- Ga4BAs5 (space group R3m), +1% uniaxial strain along [11-20]: hybrid DFT (HSE06) atomic volume 21.2 A^3/atom
- HfNb2Si6 (space group C222): HSEsol calculated band-gap energy 0.00 eV
- InS (space group R3m): HSE06+D3(BJ) calculated minimum vertical band gap 1.703 eV; vs measured: InS (β, orthorhombic): smallest direct gap = 2.58 eV
- low-temperature orthorhombic sodium cyanide (space group Pmmn): MACE-MPA-0 (machine-learned potential) atomic volume 16.2 A^3/atom
- MgNiP (space group P-6m2): DFT-PBEsol Debye temperature from elastic constants 450.3 K
- stannic sulfide (space group Fd-3m), -3.6% uniaxial strain along [001]: DFT (r2SCAN) lowest q = 0 optical phonon frequency ν_opt (minus sign if imaginary) 60.81 1/cm
- Bi3O4I (space group P4/mmm): DFT (r2SCAN) E_form -1.25 eV atom⁻¹
- MnCu8 (space group I4/mmm): DFT-PBEsol (remark: not the ground state) lowest q = 0 optical phonon frequency ν_opt (minus sign if imaginary) 145.3 1/cm
- Nb3Ag2 (space group Fmmm): AM05 calculated band-gap energy 0.00 eV
- TiSnS4 (space group P2221): DFT (r2SCAN) lattice constant a 5.687 Å, cell parameter along the b axis 10.10 Å, lattice constant c 5.665 Å, ρ 3.008 g/cm^3, mean nearest-neighbour distance 2.319 Å
- SrSiP2 (space group I-42d): DFT (r2SCAN) mean electronic dielectric constant ε_∞ 8.498, directionally averaged long-wavelength refractive index 2.915
- PbC2N2S2 (space group P-1): rVV10 lowest q = 0 optical phonon frequency ν_opt (minus sign if imaginary) 24.79 1/cm
- InAlMo2O8 (space group P-3m1), +1% biaxial strain in the (0001) plane: DFT-PBEsol atomic volume 16.2 A^3/atom
- Hf3Mn2Pd (space group P4/mmm): SevenNet-0 (machine-learned potential) (remark: without LO-TO splitting) highest phonon wavenumber at q = 0 (without LO–TO splitting) 188 1/cm
- Rb2AgCuTe2 (space group P-6m2): DFT-PBEsol lowest q = 0 optical phonon frequency ν_opt (minus sign if imaginary) 36.60 1/cm, Tr(κ_L)/3 at 300 K 1.005 W/m-K, 300 K lattice thermal conductivity (LTC) transverse to the c axis 1.252 W/m-K, c-axis phonon thermal conductivity κ_ph at T = 300 K 0.511 W/m-K, Tr(κ_L)/3 at 300 K with zero isotopic mass variance 1.011 W/m-K
- Cu2Rh3Al5 (space group P4/mmm): MACE-MPA-0 (machine-learned potential) lowest q = 0 optical phonon frequency ν_opt (minus sign if imaginary) 69.98 1/cm